{"formula": "RhBO₃", "sg": "R-3c, rhombohedral", "case": "(10-11) slab, terminated by a half-occupied layer of BO, with O beneath", "xc": "DFT-r2SCAN", "average surface energy of the two slab faces [J m-2]": 2.20, "occupied surface-state energy relative to the VBM [eV]": 0.78, "empty surface state depth below E_C [eV]": 0.70, "average isotropic surface stress (positive = tensile) [N/m]": -1.3}
{"formula": "Ba₂Mn₂OSe₂F₂", "sg": "I4/mmm, tetragonal", "case": "(001) slab, terminated by a half-occupied layer of Se, with Ba beneath and, on the other side, terminated by a half-occupied layer of Se, with Mn₂O beneath", "xc": "DFT-r2SCAN", "average surface energy of the two slab faces [J m-2]": 0.83, "occupied surface-state energy relative to the VBM [eV]": 0.53, "average isotropic surface stress (positive = tensile) [N/m]": 0.0}
{"formula": "LaYNiPd", "sg": "Amm2, orthorhombic", "case": "(100) slab, YPd-terminated, with LaNi beneath and, on the other side, LaNi-terminated, with YPd beneath", "xc": "DFT-r2SCAN", "average surface energy of the two slab faces [J m-2]": 1.14, "average isotropic surface stress (positive = tensile) [N/m]": 0.7}
{"formula": "ordered Hg₀.₅Zn₀.₅Te", "sg": "Pmc2₁, orthorhombic", "case": "(100) slab, ZnTe-terminated, with HgTe beneath and, on the other side, HgTe-terminated, with ZnTe beneath", "xc": "r2SCAN+rVV10", "average surface energy of the two slab faces [J m-2]": 0.29, "average isotropic surface stress (positive = tensile) [N/m]": 0.3}
{"formula": "silver(I) dicyanamide", "sg": "P3₁21, trigonal", "case": "(11-20) slab, N-terminated, with 2 C, 2 N, N, 2 Ag (out of Ag₃C₂N₄) and 2 C beneath and, on the other side, terminated by AgC₂N₄ (out of Ag₃C₂N₄), with 2 C, 2 N, Ag₃C₂N₄ and 2 C beneath", "xc": "r2SCAN+rVV10", "average surface energy of the two slab faces [J m-2]": 0.23, "occupied surface-state energy relative to the VBM [eV]": 0.44, "average isotropic surface stress (positive = tensile) [N/m]": 0.1}
{"formula": "Mn₃Al₁₀", "sg": "P6₃/mmc, hexagonal", "case": "(0001) slab, Al-terminated, with 3 Al beneath and, on the other side, terminated by 3 Al, with Mn₃Al₃ beneath", "xc": "DFT-r2SCAN", "average surface energy of the two slab faces [J m-2]": 1.42, "average isotropic surface stress (positive = tensile) [N/m]": 0.6}
{"formula": "scandium trialuminide", "sg": "P6₃/mmc, hexagonal", "case": "(10-10) slab, Sc-terminated, with Al beneath and, on the other side, terminated by 2 Al, with Sc₂Al₂ beneath", "xc": "DFT-r2SCAN", "average surface energy of the two slab faces [J m-2]": 1.41, "average isotropic surface stress (positive = tensile) [N/m]": 1.2}
{"formula": "Cd₃Zn₂TeSe₄", "sg": "Imm2, orthorhombic", "case": "(152) slab, Cd₂Se-terminated, with CdZn₂TeSe₃ beneath and, on the other side, CdZn₂TeSe₃-terminated, with Cd₂Se beneath", "xc": "r2SCAN+rVV10", "average surface energy of the two slab faces [J m-2]": 0.44, "average isotropic surface stress (positive = tensile) [N/m]": 0.4}
{"formula": "Mn₃Co₄Si", "sg": "I4/mmm, tetragonal", "case": "(001) slab, MnSi-terminated, with 2 Co beneath and, on the other side, terminated by 2 Co, with 2 Mn beneath", "xc": "DFT-r2SCAN", "average surface energy of the two slab faces [J m-2]": 2.29, "average isotropic surface stress (positive = tensile) [N/m]": 2.1}
{"formula": "YCu₄Al₈", "sg": "I4/mmm, tetragonal", "case": "(110) slab, YCu₂-terminated, with 2 Al beneath and, on the other side, terminated by 2 Al, with 2 Al and 2 Cu beneath", "xc": "DFT-r2SCAN", "average surface energy of the two slab faces [J m-2]": 1.47, "average isotropic surface stress (positive = tensile) [N/m]": 1.7}
{"formula": "Ti₂VIn", "sg": "P4/mmm, tetragonal", "case": "(101) slab, V-terminated, with Ti beneath and, on the other side, Ti-terminated, with In beneath", "xc": "DFT-r2SCAN", "average surface energy of the two slab faces [J m-2]": 1.88, "average isotropic surface stress (positive = tensile) [N/m]": 0.8}
{"formula": "Ta₃Ni₂Si", "sg": "Fd-3m, cubic", "case": "(110) slab, terminated by a half-occupied layer of Ni, with 2 Ta beneath and, on the other side, terminated by a half-occupied layer of Ni, with Ta₂Ni₂Si beneath", "xc": "DFT-r2SCAN", "average surface energy of the two slab faces [J m-2]": 2.86, "average isotropic surface stress (positive = tensile) [N/m]": 2.5}
{"formula": "DyAu₃Al₇", "sg": "R-3c, rhombohedral", "case": "(10-11) slab, AuAl-terminated, with Dy beneath and, on the other side, Al-terminated, with Al and AuAl beneath", "xc": "DFT-r2SCAN", "average surface energy of the two slab faces [J m-2]": 1.39, "average isotropic surface stress (positive = tensile) [N/m]": 0.7}
{"formula": "Si2BAs", "sg": "I-42d", "case": "(101) surface, ending in Si over As and, on the other side, ending in As over Si", "xc": "DFT-r2SCAN", "average surface energy of the two slab faces [J m-2]": 1.50, "average isotropic surface stress (positive = tensile) [N/m]": 2.7}
{"formula": "Zr₄C₃O", "sg": "Cmmm, orthorhombic", "case": "(010) slab, Zr₂CO-terminated, with Zr₂C₂ beneath and, on the other side, Zr₂C₂-terminated, with Zr₂CO beneath", "xc": "DFT-r2SCAN", "average surface energy of the two slab faces [J m-2]": 1.65, "average isotropic surface stress (positive = tensile) [N/m]": 2.8}
{"formula": "Ti3Ru4Zn", "sg": "R-3m", "case": "(01-12) surface, ending in half a plane of Ru over 2 Ti and, on the other side, ending in half a plane of Ru over TiZn", "xc": "DFT-r2SCAN", "average surface energy of the two slab faces [J m-2]": 2.78, "average isotropic surface stress (positive = tensile) [N/m]": 2.0}
{"formula": "HgCd₂Te₃", "sg": "Cc, monoclinic", "case": "(33-1) slab, HgCd₂Te₃-terminated, with HgCd₂Te₃ beneath", "xc": "r2SCAN+rVV10", "average surface energy of the two slab faces [J m-2]": 0.33, "average isotropic surface stress (positive = tensile) [N/m]": 0.3}
{"formula": "Zr9Mo4O3", "sg": "P63/mmc", "case": "(11-20) surface, ending in half a plane of Zr over 2 Zr and, on the other side, ending in half a plane of Zr over Mo", "xc": "DFT-r2SCAN", "average surface energy of the two slab faces [J m-2]": 2.08, "average isotropic surface stress (positive = tensile) [N/m]": 1.9}
{"formula": "NiTi4S8", "sg": "C2/m", "case": "(100) surface, ending in 2 S over Ti and, on the other side, ending in S over S and NiTi2", "xc": "DFT-r2SCAN", "average surface energy of the two slab faces [J m-2]": 0.40, "average isotropic surface stress (positive = tensile) [N/m]": -0.2}
{"formula": "Ba₅Bi₃", "sg": "P6₃/mcm, hexagonal", "case": "(10-10) slab, Ba-terminated, with Ba and Bi beneath and, on the other side, BaBi-terminated, with Ba beneath", "xc": "r2SCAN+rVV10", "average surface energy of the two slab faces [J m-2]": 0.59, "average isotropic surface stress (positive = tensile) [N/m]": 0.4}
{"formula": "AgCuHgSiSe₄", "sg": "I-4, tetragonal", "case": "(001) slab, terminated by Ag (out of AgCu), with 2 Se beneath and, on the other side, terminated by Cu (out of AgCu), with 2 Se beneath", "xc": "DFT-r2SCAN", "average surface energy of the two slab faces [J m-2]": 0.26, "average isotropic surface stress (positive = tensile) [N/m]": 0.3}
{"formula": "Ni₃Cu", "sg": "P-6m2, hexagonal", "case": "(10-11) slab, Ni-terminated, with Cu beneath and, on the other side, Ni-terminated, with Ni and Cu beneath", "xc": "DFT-r2SCAN", "average surface energy of the two slab faces [J m-2]": 2.12, "average isotropic surface stress (positive = tensile) [N/m]": 1.8}
{"formula": "SrFe₃O(PO₄)₃", "sg": "P2₁/m, monoclinic", "case": "(001) slab, O-terminated, with O and 2 O beneath and, on the other side, O-terminated, with O and P beneath", "xc": "r2SCAN+U", "average surface energy of the two slab faces [J m-2]": 0.79, "occupied surface-state energy relative to the VBM [eV]": 0.74, "average isotropic surface stress (positive = tensile) [N/m]": 2.6}
{"formula": "Ag2ZnSiO4", "sg": "Pc", "case": "(10-1) surface, ending in O over 2 O and, on the other side, ending in O over Ag2ZnSi", "xc": "DFT-r2SCAN", "average surface energy of the two slab faces [J m-2]": 0.82, "average isotropic surface stress (positive = tensile) [N/m]": 1.6}